{"formula": "ordered WSi1.5Ge0.5", "sg": "Amm2", "case": "+2.4% (001) biaxial strain", "xc": "PBEsol", "D(E) averaged from about 0.2 eV below to about 0.2 eV above EF [states/eV per atom]": 0.117, "E(ε) − E(0) [meV/atom]": 23.59, "mean biaxial stress (tension positive) [GPa]": 10.99}
{"formula": "CdI2-type ZrSe2", "case": "constrained to the SnSe2 lattice", "xc": "PBE+D3(BJ)", "average nearest-neighbor distance ⟨dNN⟩ [Å]": 2.708, "average distance from the Zr site to its 6 nearest neighbors [Å]": 2.708}
{"formula": "AlGaYN3", "sg": "Cm", "case": "+3% [100] uniaxial strain, lateral dimensions fixed", "xc": "PBE", "computed Eg [eV]": 2.5}
{"formula": "InLiTe2", "sg": "P3m1", "xc": "PBEsol", "remark": "doubtful", "elastic tensor component C44 [GPa]": 6.30, "νH": 0.344, "longitudinal wave velocity of the polycrystalline aggregate [km s⁻¹]": 2.701, "transverse elastic wave velocity in the polycrystal [km s⁻¹]": 1.316, "ΘD (elastic) [K]": 138.7}